Simulation summary

| Crystal | Space group | Case | Theory | Remark | Result |
|---|---|---|---|---|---|
| IrSn2 | C2/m | - | LDA | - | near-Fermi-level density of states (DOS, window half-width ≈ 0.2 eV) 0.437 states/eV per atom |
| RbVS2 | R-3m | - | GGA-PBEsol | - | elastic constant C12 54.26 GPa; elastic constant C13 37.34 GPa; elastic constant C33 113.8 GPa; elastic constant C44 37.83 GPa; largest local magnetic moment (spin contribution) 1.867 μ_B; ν_H 0.355 |
| Sc3TiO | Pm-3m | - | MGGAC | not the ground state | near-Fermi-level density of states (DOS, window half-width ≈ 0.2 eV) 0.796 states/eV per atom; spin polarization P close to the Fermi level -38.45 % |
| Cu2ZnO4 | Fd-3m | - | LDA | - | net magnetization 0.38 μB per atom |
| Zr5Al2C2N | R-3m | - | PET-OMat-S (machine-learned potential) | without LO-TO splitting | top zone-centre optical mode 596 1/cm |
| Cd4HgS4Te | Cm | biaxial ε_∥ = +1.6%, (001) plane | HSE | - | calculated bandgap 1.06 eV |
| SiO2 | I41/amd | +1% uniaxial strain along [100] | r²SCAN | - | E(ε) − E(0) 0.766 meV atom⁻¹; σ (uniaxial, tension positive) 1.237 GPa |
| CaMgO4 | P21/c | - | N12-SX | - | calculated bandgap 6.09 eV |
| Fe3CoPdNi | P3m1 | - | HSE | - | net magnetization 1.97 μB per atom |
| Li2MnTeO6 | R3 | spins up-up-down | r²SCAN | - | net magnetization 0.10 μB per atom |
| MoFeIrGe | F-43m | - | PET-OMat-S (machine-learned potential) | not the ground state | Hill shear modulus 69.96 GPa; VRH-averaged elastic modulus E 187.2 GPa; elastic constant C11 265.8 GPa; elastic constant C12 155.3 GPa; elastic constant C44 81.95 GPa; ν_H 0.338 |
| In2GeS | Pmn21 | - | sX-LDA | - | calculated bandgap 0.00 eV |
| C10H8BrN3O2 | P21/m | - | r²SCAN+D3(BJ) | doubtful | electron effective mass m* 8.83 m_0 |
| MgCd2Y3Au2Ag | Ama2 | - | PET-MAD-S 1.6 (machine-learned potential) | - | E_f -0.64 eV per atom |
| Hf2Ag | Cmmm | - | HSE | - | calculated bandgap 0.00 eV |
| FeIrPt6 | I4/mmm | biaxial ε_∥ = +2%, (001) plane | GGA-PBEsol | - | out-of-plane strain normal to (001) -2.233 % |
| Cd4La3GdPd8 | R-3m | - | GGA-PBEsol | - | net magnetization 0.45 μB per atom |
| Au2N4TeSe | P1 | - | HSE06+D3 | - | calculated bandgap 1.59 eV |
| CsUAuS3 | Cmcm | - | LDA | - | near-Fermi-level density of states (DOS, window half-width ≈ 0.4 eV) 1.040 states/eV per atom; spin polarization P close to the Fermi level 95.45 %; largest local magnetic moment (spin contribution) 1.976 μ_B |
| Mg2Mn2S3Se | R3m | cell parameters taken from Mg2Cd2S3Se | GGA-PBEsol | - | harmonic mean of the directional hole effective masses 0.419 m_0; largest local magnetic moment (spin contribution) 4.337 μ_B |
| Hf2MoPt | P4/mmm | - | BEEF-vdW | without LO-TO splitting | top zone-centre optical mode 195 1/cm |
| MoTiSiC3 | P3m1 | - | GGA-PBEsol | doubtful: the cell is unstable against strain in DFT | elastic constant C11 315.8 GPa; elastic constant C12 161.2 GPa; elastic constant C13 127.6 GPa; elastic constant C33 386.8 GPa; elastic constant C44 -19.41 GPa |
| TiTeSe2 | Pm | +2.4% uniaxial strain along [100] | r²SCAN+D3(BJ) | - | E(ε) − E(0) 4.019 meV atom⁻¹; σ (uniaxial, tension positive) 2.334 GPa |
| FeMn5 | P4/mmm | cell parameters taken from FeNi5 | r²SCAN | doubtful: the cells may be in different spin or electronic states, so their differences needn't come from the stated change | net magnetization 1.68 μB per atom |
| Fe2NiAl3 | P4/mmm | - | HLE17 | - | near-Fermi-level density of states (DOS, window half-width ≈ 0.2 eV) 0.719 states/eV per atom; spin polarization P close to the Fermi level -51.87 %; largest local magnetic moment (spin contribution) 1.972 μ_B |
| C4H5N3O2 | P1 | at p = 8 GPa | HSE06+D3 | - | calculated bandgap 2.76 eV |
| ZrPtS4 | P2/m | +0.5% [001] uniaxial strain | PET-OMat-S+D3(BJ) (machine-learned potential) | - | E(ε) − E(0) 0.132 meV atom⁻¹; σ (uniaxial, tension positive) 0.422 GPa |
| MnMoIr6 | P-6m2 | up-up-down magnetic order | r²SCAN | - | net magnetization 0.13 μB per atom |
| WMo2NbSe8 | P3m1 | - | vdW-DF2 | - | near-Fermi-level density of states (DOS, window half-width ≈ 0.4 eV) 0.273 states/eV per atom |
| AgCu4In3 | P3m1 | - | GGA-PBEsol | - | density 8.751 g/cm^3; average nearest-neighbour interatomic distance 2.642 Å; lattice parameter along the a axis 3.004 Å; avg. NN distance at the Ag site (6 neighbors) 2.662 Å |
| CoAgAl2 | Fm-3m | at p = 10 GPa | r²SCAN | - | near-Fermi-level density of states (DOS, window half-width ≈ 0.2 eV) 0.527 states/eV per atom; mean Fermi speed 5.576 10⁵ m/s |
| CoCd | P6/mmm | parallel spin configuration | GGA-PBEsol | - | net magnetization 0.64 μB per atom |